compound & symmetry & functional & remark & formation enthalpy [eV per atom] & experiment \\
\hline
Heusler HfPd2Sn & Fm-3m & DFT (PBEsol) & - & -0.74 & - \\
NbWC & P3m1 & hybrid DFT (HSE06) & doubtful: it includes the strain energy of another functional's geometry & -0.38 & - \\
CrCo$_{5}$ & P-62m & DFT (r2SCAN) & doubtful & 0.11 & - \\
molybdenum diarsenide & Cmc2$_{1}$ & vdW-DF-C09 & doubtful: it includes the strain energy of another functional's geometry & -0.17 & - \\
Hf3SiC & Pm-3m & DFT (r2SCAN) & - & -0.42 & - \\
RbBaP & F-43m & PET-OMAD-S (machine-learned potential) & - & -0.61 & - \\
MgCd2Hg2S5 & R3m & DFT (r2SCAN) & - & -0.75 & - \\
LiCaSb & P4/nmm & DFT (PBEsol) & - & -0.95 & - \\
Ca$_{4}$Sn$_{2}$TeSe$_{5}$ & C2/m & hybrid DFT (HSE06) & - & -1.50 & - \\
Cd$_{5}$S$_{4}$Se & R3m & mBEEF & - & -0.74 & - \\
CaCu$_{2}$O$_{4}$ & I4$_{1}$/a & DFT (r2SCAN) & - & -1.50 & - \\
Ni3Si & Pm-3m & RPA@PBEsol & doubtful: it includes the strain energy of another functional's geometry & -0.40 & formation enthalpy = -149 kJ/mol (298 K) \\
CsScS$_{2}$ & P6$_{3}$/mmc & r²SCAN+D3(BJ)-ATM & - & -2.07 & - \\
MgHg3STe3 & Amm2 & DFT (r2SCAN) & - & -0.39 & - \\
ScTi2N3 & Immm & DFT-LDA & doubtful: it includes the strain energy of another functional's geometry & -2.45 & - \\
LaSF & P-6m2 & DFT-LDA & - & -3.26 & - \\